{"compound": "Pd4P", "space_group": "I41/a", "system": "(001) surface, 5.6 Å film", "method": "r²SCAN+SOC", "work function [eV]": 4.6}
{"compound": "LiYCu2P2", "space_group": "P-3m1", "system": "(10-10) surface, 3.4 Å film", "method": "optB88-vdW", "work function [eV]": 4.0}
{"compound": "RuCoCu", "system": "film with its surfaces parallel to the (10-10) planes, t ≈ 9 Å, outermost Cu atoms replaced with Pd", "method": "HISS", "remark": "doubtful", "work function [eV]": 4.4}
{"compound": "TiIn2(010) surface", "space_group": "Cmmm, #65", "system": "thickness t = 13.1 Å", "method": "HSE", "remark": "doubtful", "work function [eV]": 4.0}
{"compound": "LaO", "system": "(110) film, about 10 Å thick", "method": "r²SCAN", "work function [eV]": 2.3}
{"compound": "ScCr6Ge6(10-11) surface", "space_group": "P6/mmm, #191", "system": "thickness t = 3.8 Å", "method": "r²SCAN+rVV10", "remark": "doubtful: the cells may be in different spin or electronic states, so their differences needn't come from the stated change", "work function [eV]": 4.7}
{"compound": "PdAgF4", "system": "(100) film, about 11 Å thick ({110} on the underlying tetragonal axes)", "method": "HSE", "remark": "doubtful", "work function [eV]": 6.9}
{"compound": "Zr2InAl(100) surface", "space_group": "I-4m2, #119", "system": "thickness t = 8.3 Å", "method": "HSE12s", "work function [eV]": 3.8}
{"compound": "Pd4Cu3In2", "space_group": "C2/m", "system": "(010) surface, 4.0 Å film", "method": "r²SCAN", "work function [eV]": 4.7}
{"compound": "VCu2(001) surface", "space_group": "I4/mmm, #139", "system": "thickness t = 11.3 Å", "method": "GGA-PBEsol", "work function [eV]": 4.2}
{"compound": "MgPtCuIn", "space_group": "F-43m", "system": "(110) surface, 9.0 Å film", "method": "HSE", "remark": "doubtful", "work function [eV]": 4.1}
{"compound": "Co2Pt", "space_group": "I4/mmm", "system": "(110) surface, 5.6 Å film", "method": "HISS", "work function [eV]": 4.7}
{"compound": "YNi2Ga(10-10) surface", "space_group": "R-3m, #166", "system": "thickness t = 11.8 Å", "method": "r²SCAN", "work function [eV]": 3.7}
{"compound": "ScPd2Sn", "system": "film with its surfaces parallel to the (10-10) planes, thickness ≈ 12 Å, indices referred to the ordered cell, Ag substituted for the outermost Pd", "method": "HSE", "work function [eV]": 3.7}
{"compound": "BaMg(110) surface", "space_group": "P4/mmm, #123", "system": "thickness t = 12.2 Å", "method": "GGA-PBEsol", "work function [eV]": 2.5}
{"compound": "L12 VCo3(111) surface", "system": "thickness t = 10.0 Å", "method": "r²SCAN", "remark": "doubtful", "work function [eV]": 5.0}
{"compound": "HfZr2C3(10-10) surface", "space_group": "P-3m1, #164", "system": "thickness t = 11.4 Å", "method": "TM", "work function [eV]": 3.6}
{"compound": "ZrSeTe", "system": "I substituting for Se in a sheet, 1 in 12", "method": "r²SCAN+D3(BJ)-ATM", "remark": "doubtful", "work function [eV]": 4.7}
{"compound": "ZrTiAg", "space_group": "P4/nmm", "system": "(101) surface, 9.7 Å film", "method": "GGA-PBEsol", "work function [eV]": 3.9}
{"compound": "RhPt8Al2(100) surface", "space_group": "C2/m, #12", "system": "thickness t = 13.3 Å", "method": "r²SCAN", "work function [eV]": 4.9}
{"compound": "Ag4SnSb", "space_group": "P4/mmm", "system": "(101) surface, 13.6 Å film", "method": "MS1", "work function [eV]": 4.3}
{"compound": "Sr3In4Ge2", "space_group": "C2/m", "system": "(110) surface, 12.9 Å film", "method": "HSE", "work function [eV]": 3.5}
{"compound": "TiAg4", "space_group": "I4/m", "system": "(100) surface, 16.1 Å film", "method": "r²SCAN+SOC", "work function [eV]": 4.3}
{"compound": "Np2Pt2In", "space_group": "P4/mbm", "system": "(100) surface, 7.6 Å film", "method": "DFT-LDA", "remark": "not the ground state", "work function [eV]": 3.5}